Relaxed structures from a DFT study of Ge on Si's site near the interface of HfO2/SiO2 on Si(001)

They can include metastable forms and reference structures, such as a clean host or a free molecule. Learned potentials proposed many of the starting structures, and made any amorphous part.

A periodic cell (GeH8Hf66O260Si243), relaxed in HSE06:
578
Lattice="10.8885 10.8885 0 -10.8885 10.8885 0 1.0762 -0.3654 37.9438" pbc="T T T"
O -2.563 8.109 0.21
O -8.03 13.612 0.156
O 2.858 13.612 0.157
O -2.563 18.997 0.211
Si -1.421 9.262 0.263
Si -6.853 14.734 0.288
Si 4.035 14.734 0.29
Si -1.421 20.15 0.264
Si 1.6 1.725 0.421
Si 2.009 7.05 0.372
Si -6.78 9.386 0.426
Si 4.108 9.386 0.426
Si 1.599 12.613 0.422
Si 2.01 17.938 0.372
Si -3.682 6.97 0.496
Si -3.682 17.858 0.497
Si -1.708 3.57 0.619
Si -3.379 12.68 0.579
Si 7.51 12.68 0.579
Si -1.708 14.459 0.619
Si 0.247 8.143 1.544
Si 0.248 19.033 1.545
Si -8.057 10.939 1.621
Si 2.832 10.939 1.621
Si 3.029 5.457 1.715
Si -5.251 8.19 1.745
Si 5.638 8.19 1.745
Si -2.403 10.9 1.713
Si 8.485 10.9 1.714
Si -5.214 13.665 1.66
Si 5.675 13.665 1.661
Si 3.029 16.346 1.716
Si -2.576 5.383 1.8
Si -2.576 16.271 1.801
Si 0.104 2.759 1.855
Si 0.104 13.648 1.854
Si -1.1 6.792 2.992
Si -9.359 9.532 2.995
Si 1.529 9.531 2.994
Si -3.853 9.568 3.043
Si 7.035 9.569 3.044
Si -6.616 12.264 2.976
Si 4.273 12.264 2.977
Si -1.099 17.68 2.992
Si 1.562 4.156 3.064
Si -6.545 6.798 3.122
Si 4.343 6.799 3.122
Si 1.561 15.045 3.064
Si -1.103 1.29 3.189
Si -3.963 4.106 3.154
Si -1.103 12.178 3.188
Si -3.963 14.994 3.155
Si -2.54 2.707 4.43
Si 0.213 5.487 4.434
Si -7.976 8.188 4.378
Si -2.482 8.162 4.364
Si 2.912 8.189 4.379
Si -5.257 10.913 4.378
Si 5.631 10.914 4.379
Si -7.959 13.626 4.372
Si -2.539 13.594 4.43
Si 2.929 13.626 4.371
Si 0.214 16.375 4.434
Si -2.482 19.051 4.364
Si -5.245 5.465 4.53
Si -10.631 10.833 4.49
Si 0.257 10.833 4.489
Si -5.246 16.354 4.53
Si -1.158 4.091 5.764
Si 4.25 4.08 5.795
Si -3.832 6.833 5.794
Si 1.566 6.845 5.771
Si -6.603 9.541 5.751
Si -1.152 9.495 5.786
Si 4.284 9.543 5.752
Si -3.907 12.25 5.771
Si -9.283 12.258 5.779
Si 1.606 12.258 5.777
Si 6.98 12.252 5.771
Si -1.156 14.978 5.763
Si 4.252 14.969 5.793
Si -3.831 17.722 5.794
Si 1.568 17.732 5.771
Si -1.153 20.384 5.787
Si 0.211 2.727 7.12
Si 2.908 5.471 7.124
Si -5.228 8.189 7.126
Si 5.66 8.191 7.125
Si -7.937 10.904 7.149
Si -2.526 10.883 7.102
Si 8.362 10.887 7.101
Si -5.252 13.616 7.128
Si 0.213 13.614 7.12
Si 5.634 13.617 7.13
Si 2.911 16.359 7.123
Si -2.498 5.448 7.155
Si 0.205 8.158 7.156
Si 2.95 10.906 7.15
Si -2.496 16.336 7.152
Si 0.206 19.045 7.154
Si -1.175 1.362 8.461
Si -3.892 4.082 8.486
Si 1.556 4.115 8.475
Si -6.595 6.809 8.478
Si -1.148 6.808 8.526
Si 4.292 6.811 8.475
Si -9.319 9.528 8.486
Si -3.863 9.544 8.488
Si 1.568 9.53 8.487
Si 7.024 9.55 8.486
Si -1.174 12.248 8.461
Si -6.576 12.266 8.511
Si 4.309 12.269 8.514
Si -3.89 14.97 8.483
Si 1.561 15.002 8.474
Si -1.145 17.694 8.523
Si 2.948 2.784 9.819
Si -5.244 5.446 9.85
Si 5.645 5.447 9.842
Si -7.938 8.18 9.845
Si 2.949 8.181 9.843
Si 0.165 10.87 9.818
Si 11.054 10.868 9.813
Si -2.541 13.594 9.838
Si 8.344 13.595 9.841
Si 2.947 13.673 9.829
Si 0.205 5.442 9.872
Si -2.525 8.178 9.868
Si 8.364 8.181 9.857
Si -5.196 10.909 9.854
Si 5.691 10.914 9.855
Si 0.213 16.329 9.867
Si 1.558 1.379 11.055
Si 1.553 12.27 11.066
Si -1.208 4.085 11.18
Si 4.309 4.107 11.248
Si -3.905 6.817 11.207
Si 1.58 6.822 11.2
Si 6.983 6.824 11.193
Si -6.535 9.533 11.183
Si 4.351 9.537 11.18
Si 9.702 9.539 11.247
Si -1.198 14.971 11.173
Si 1.583 17.708 11.203
Si -1.187 9.542 11.254
Si -3.862 12.243 11.268
Si 7.023 12.247 11.273
Si 4.311 14.995 11.259
Si 0.168 2.653 12.412
Si -7.924 10.973 12.383
Si 2.963 10.973 12.386
Si 0.164 13.543 12.43
Si -2.543 16.362 12.53
Si -2.555 5.463 12.559
Si 2.959 5.517 12.584
Si -5.211 8.181 12.62
Si 0.216 8.175 12.563
Si 5.678 8.185 12.611
Si -5.219 13.615 12.626
Si 5.673 13.62 12.643
Si 2.961 16.407 12.595
Si 0.215 19.062 12.559
Si 8.325 10.847 12.681
Si -2.561 10.854 12.689
Si 1.524 4.044 13.683
Si -9.225 9.603 13.723
Si 1.661 9.608 13.729
Si 1.526 14.935 13.697
Si -1.162 6.818 13.912
Si -6.613 12.204 13.907
Si -1.118 12.219 13.933
Si 4.274 12.203 13.91
Si 9.78 12.21 13.905
Si -1.167 17.707 13.906
Si -6.64 6.926 14.037
Si 4.246 6.929 14.02
Si -3.871 15.02 13.957
Si 7.007 15.013 14.011
Si -3.888 9.48 14.137
Si 6.999 9.476 14.136
Si 2.611 2.516 15.04
Si 0.04 5.179 15.045
Si 0.035 16.076 15.048
Si 0.553 0.181 15.139
Si 2.621 13.409 15.051
Si -2.168 2.966 15.166
Si 5.859 5.755 15.246
Si -7.616 8.782 15.203
Si 3.276 8.781 15.201
Si -5.796 10.406 15.212
Si 5.094 10.404 15.212
Si 0.558 11.079 15.151
Si -2.191 13.884 15.169
Si -5.037 5.773 15.302
Si -2.647 7.849 15.451
Si 8.229 7.834 15.45
O 1.556 1.389 15.571
O -1.054 4.083 15.642
O 1.561 12.289 15.585
O -1.066 14.987 15.646
O -3.825 6.768 15.751
O 7.047 6.754 15.75
H 0.825 5.8 16.133
H 0.811 16.706 16.137
O 3.022 3.322 16.385
O 3.057 14.214 16.392
O 8.173 13.083 16.498
O -2.811 13.176 16.502
O 0.312 21.143 16.543
O 5.12 5.297 16.619
O 0.324 10.258 16.552
H -5.518 10.836 16.612
H 5.374 10.831 16.612
O 2.498 8.663 16.672
O 5.122 16.306 16.714
O 2.49 19.556 16.672
O -1.975 8.106 16.937
O -1.986 18.975 16.935
Si 1.296 9.375 17.523
Si 1.284 20.264 17.519
Si 2.562 3.391 17.93
Si 2.591 14.281 17.939
O 6.463 14.433 17.872
O -0.849 5.938 17.983
Si -3.031 13.644 18.033
Si 7.855 13.618 17.99
O -0.85 16.82 18.003
O 1.046 3.992 18.059
Si 5.274 4.686 18.089
O -4.409 14.496 18.076
O 1.077 14.893 18.055
Si 5.314 15.54 18.112
Si -1.095 7.526 18.182
O 0.342 8.264 18.207
Si -1.104 18.41 18.186
O 0.331 19.154 18.204
O -1.683 3.507 18.471
O -1.639 14.37 18.475
O 3.792 4.235 18.591
Si -0.401 4.514 18.633
O -8.234 12.806 18.559
O 2.665 12.803 18.56
O 3.826 15.107 18.616
Si -0.372 15.399 18.641
O -8.928 10.278 18.679
O 1.977 10.274 18.682
O -3.395 12.38 18.944
O 7.467 12.413 18.966
O 5.813 5.752 19.191
O -4.937 5.561 19.291
Si -8.832 11.664 19.514
Si 2.069 11.662 19.516
O -1.865 7.768 19.617
O -1.88 18.665 19.617
O 0.554 1.278 19.887
O 0.565 12.161 19.888
O -4.215 10.086 19.973
O 6.661 10.105 19.966
O -0.185 4.742 20.206
Si -3.349 11.447 20.248
O -0.138 15.63 20.211
Si 7.531 11.459 20.252
O -1.759 11.16 20.466
O 9.121 11.16 20.453
Ge -4.524 16.061 20.744
Si -4.508 5.193 20.81
O -7.967 11.5 20.861
O 2.934 11.497 20.863
O -2.991 15.339 21.022
Si -0.501 1.042 21.06
O -3.069 4.541 21.099
Si -0.49 11.932 21.063
Si -1.687 7.998 21.216
Si -1.701 18.9 21.217
Hf -4.887 8.808 21.294
Hf 6.001 8.834 21.299
O -5.678 14.93 21.418
O 5.274 15.06 21.444
O -4.516 6.669 21.501
O 6.403 6.728 21.534
O -0.522 8.95 21.61
O -3.825 12.115 21.629
O 7.068 12.118 21.642
O -0.519 19.833 21.604
O 3.29 5.783 21.669
O 3.253 16.666 21.675
Hf -1.175 4.477 21.827
Hf -1.145 15.374 21.822
O -0.853 2.425 21.905
O -6.732 8.246 21.89
O 4.163 8.256 21.901
O -0.828 13.318 21.91
O -3.033 8.568 22.033
O 7.861 8.614 22.046
O -1.603 17.476 22.049
O -1.574 6.585 22.061
O 2.784 3.174 22.196
Si 3.855 4.365 22.202
O 1.57 7.715 22.154
O 2.847 14.056 22.181
Si 3.885 15.274 22.204
O 1.562 18.606 22.157
O 0.153 0.288 22.338
O 0.162 11.176 22.34
Si 3.031 7.207 22.378
Si 3.022 18.093 22.379
O -5.467 10.268 22.574
O 5.403 10.291 22.583
Hf -7.774 11.939 22.779
Hf 3.138 11.941 22.779
Hf 0.704 9.246 23.13
Hf 0.697 20.132 23.131
O 0.384 4.825 23.155
O 0.401 15.726 23.162
Hf -3.31 6.648 23.323
O -8.296 9.974 23.282
O 2.595 9.977 23.287
Hf -3.309 17.561 23.347
Hf -4.318 11.757 23.517
Hf 6.576 11.759 23.531
O -6.018 12.833 23.567
O 4.888 12.848 23.582
O 1.588 12.723 23.731
O 1.575 1.819 23.751
O -4.419 5.026 23.831
O -4.421 15.919 23.799
O 3.827 4.607 23.854
O -2.036 4.884 23.948
O 3.839 15.507 23.858
Hf -0.459 1.552 23.958
O -5.005 7.624 24.049
Hf -0.45 12.447 23.954
O -2.483 12.893 24
O 8.402 12.892 24.008
O -2.033 15.784 23.951
O 3.355 7.221 24.05
O 5.882 7.631 24.074
Hf -6.442 9.209 24.125
Hf 4.446 9.212 24.132
O 3.353 18.115 24.051
Hf 1.827 3.838 24.189
Hf 1.845 14.734 24.186
Hf -0.466 6.049 24.735
O 0.576 7.842 24.662
O -0.249 10.625 24.736
O 10.63 10.619 24.738
Hf -0.46 16.935 24.748
O 0.581 18.728 24.665
O -2.162 7.454 24.783
O -2.143 18.359 24.795
O -4.67 10.173 24.89
O 6.224 10.174 24.896
Hf 5.037 5.926 24.985
Hf -3.391 14.518 25.007
Hf 7.499 14.515 25.022
Hf 5.043 16.824 24.996
O -7.181 11.232 25.072
O 3.715 11.236 25.073
O 0.103 3.079 25.268
O 0.114 13.971 25.262
O 1.371 5.498 25.466
O -4.321 12.585 25.517
O 6.573 12.583 25.535
O 1.378 16.385 25.475
Hf -6.358 13.091 25.705
Hf 4.537 13.094 25.714
O 2.708 3.019 25.904
O 2.713 13.911 25.902
O -5.306 14.912 25.916
O 5.584 14.914 25.938
Hf 2.157 7.329 26.014
O -7.178 8.79 26.027
O 3.705 8.791 26.029
Hf 2.161 18.219 26.017
O -4.191 6.284 26.336
O 6.708 6.272 26.319
O 3.759 6.04 26.51
O -2.28 9.779 26.521
O 8.607 9.782 26.533
O 3.758 16.93 26.516
O -1.107 6.01 26.61
O -1.104 16.896 26.619
Hf -4.063 10.658 26.75
Hf -2.588 7.593 26.784
Hf 8.302 7.597 26.791
Hf -0.361 10.441 26.789
Hf 10.527 10.44 26.795
Hf 6.823 10.658 26.76
O 1.455 0.784 26.862
O -2.905 3.768 26.918
O 1.28 9.133 26.876
Hf -7.869 10.483 26.914
Hf 3.018 10.485 26.915
O 1.456 11.676 26.86
O -2.908 14.651 26.906
O 1.281 20.02 26.878
O -0.959 12.357 27.044
O -0.961 1.467 27.051
Hf 0.933 2.721 27.169
Hf 0.935 13.613 27.166
O -6.197 11.801 27.348
O 4.691 11.8 27.354
O -4.386 8.842 27.564
O 6.503 8.833 27.564
Hf -4.379 4.932 27.903
Hf -4.377 15.819 27.893
O -0.914 7.944 28.024
O -0.915 18.833 28.029
O 1.946 6.914 28.07
O 1.947 17.805 28.074
O -0.506 3.926 28.208
O -3.631 12.04 28.178
O 7.258 12.04 28.188
O -0.507 14.813 28.208
O 2.237 3.798 28.327
O 2.237 14.687 28.328
Hf -2.02 13.397 28.378
Hf 8.87 13.398 28.386
Hf 3.38 5.478 28.494
O -5.98 14.581 28.459
O 4.907 14.582 28.474
Hf 3.379 16.369 28.499
O -2.865 6.187 28.552
O -2.868 17.074 28.551
Hf -0.934 5.869 28.751
O 5.218 6.409 28.845
Hf -0.936 16.756 28.755
O -5.672 6.412 28.853
O -8.115 9.73 28.878
O 2.771 9.73 28.877
O -0.267 10.339 28.87
O 10.623 10.338 28.874
Hf 0.832 8.522 28.977
Hf 0.833 19.409 28.981
Hf -5.296 12.781 29.2
Hf 5.593 12.781 29.207
O 0.919 1.879 29.364
Hf 5.768 8.346 29.395
Hf -5.121 8.351 29.393
O 0.921 12.768 29.363
O -3.593 14.366 29.409
O 7.296 14.365 29.416
O -5.486 10.503 29.654
O 5.402 10.496 29.652
O -7.161 12.412 29.899
O 3.728 12.408 29.905
O 0.178 6.945 30.113
O 0.178 17.833 30.115
Hf 2.353 2.983 30.208
Hf 2.354 13.87 30.209
O -1.625 12.768 30.267
O 9.265 12.768 30.273
O 2.901 5.115 30.38
O -3.513 8.232 30.38
O 7.377 8.229 30.381
O 2.897 16.003 30.383
Hf -7.281 10.383 30.528
Hf 3.607 10.379 30.527
Hf 0.002 11.384 30.583
Hf 10.891 11.383 30.587
O -1.347 4.655 30.767
O -1.346 15.543 30.768
O -6.472 8.5 30.902
O 4.415 8.495 30.901
O 0.903 9.368 30.884
O 0.904 20.256 30.887
O -5.035 13.391 31.245
O 5.854 13.388 31.251
Hf -2.963 14.137 31.399
Hf 7.927 14.138 31.405
O 1.943 0.857 31.608
O 1.942 11.745 31.608
O 1.066 3.698 31.67
O 1.066 14.585 31.67
Si -3.172 8.419 31.945
Si 7.717 8.418 31.946
Si -0.303 4.504 31.98
Si -0.303 15.391 31.981
O 3.511 3.396 32.067
O -3.814 4.928 32.098
Hf 0.275 7.873 32.141
O 3.512 14.285 32.068
O -3.813 15.817 32.096
Hf 0.276 18.76 32.144
O -1.713 7.856 32.195
O -1.713 18.743 32.197
O 2.404 7.222 32.261
O -3.419 9.961 32.331
O 7.47 9.96 32.332
O -1.007 10.995 32.279
O 9.882 10.993 32.282
O 2.404 18.111 32.261
Hf 2.521 5.197 32.462
Si -6.059 13.491 32.514
Si 4.828 13.491 32.518
Hf 2.521 16.085 32.464
O 0.358 5.823 32.62
O -3.069 12.606 32.636
O 7.821 12.605 32.64
O 0.358 16.709 32.62
O -7.679 9.848 32.703
O 3.21 9.848 32.702
O -4.374 7.598 32.763
O 6.515 7.597 32.763
Si -2.473 11.147 32.931
Si 8.416 11.145 32.934
O -6.64 12.012 32.877
O 4.247 12.013 32.882
O 4.738 5.963 32.954
Hf -6.827 7.964 32.963
Hf 4.062 7.964 32.964
Si -8.149 11.369 32.997
Si 2.738 11.368 32.997
O 4.738 16.852 32.955
O -1.104 3.599 33.095
Si -4.503 5.95 33.104
Si 6.386 5.948 33.103
O -1.103 14.486 33.096
O 0.296 8.717 33.935
O -5.459 14.195 33.855
O 5.428 14.195 33.858
O 0.296 19.605 33.937
O 1.92 0.787 34.316
O 1.919 11.674 34.317
O 2.447 5.22 34.422
O 2.445 16.108 34.423
O -3.698 5.849 34.517
O -3.697 16.735 34.517
O -2.618 10.966 34.554
O 8.269 10.964 34.556
Si -0.896 3.44 34.753
O 3.423 7.634 34.82
Si -0.896 14.328 34.753
O 3.422 18.522 34.82
O 0.626 2.885 35.102
O 0.626 13.771 35.104
O 3.489 2.525 35.343
O -1.258 4.909 35.307
O -1.624 7.46 35.255
O -2.088 13.396 35.273
O 3.488 13.412 35.345
O 8.801 13.395 35.273
O -1.256 15.798 35.307
O -1.625 18.348 35.257
Si 2.452 6.47 35.441
Si -0.132 8.138 35.368
Si -5.776 13.675 35.383
Si 5.111 13.675 35.385
Si 2.451 17.359 35.442
Si -0.133 19.026 35.37
Si 1.958 1.949 35.456
Si -2.404 6.061 35.486
O -4.682 12.459 35.523
O 6.206 12.459 35.524
Si 1.958 12.835 35.457
Si -2.403 16.949 35.487
Si -3.071 12.135 35.569
Si 7.817 12.135 35.57
O 0.945 6.993 35.731
O 0.945 17.882 35.733
O -0.085 9.215 36.613
O -5.454 14.676 36.63
O 5.434 14.676 36.631
O -0.086 20.104 36.615
O 1.873 1.249 36.914
O 2.873 5.905 36.906
O 1.873 12.136 36.915
O 2.873 16.794 36.906
O -3.029 6.002 36.982
O -3.029 16.889 36.983
O -2.74 11.68 37.072
O 8.15 11.68 37.073
H -0.155 3.628 37.232
H -5.057 9.593 37.159
H 5.829 9.594 37.159
H -0.154 14.518 37.233
O -6.789 7.892 37.899
O 4.099 7.893 37.899
